Computed values

| Formula | Symmetry | Functional | Average DOS within approximately ±0.4 eV of the Fermi level [states/eV per atom] |
|---|---|---|---|
| PtNiSi2 | Pmn21 | r2SCAN meta-GGA | 0.250 |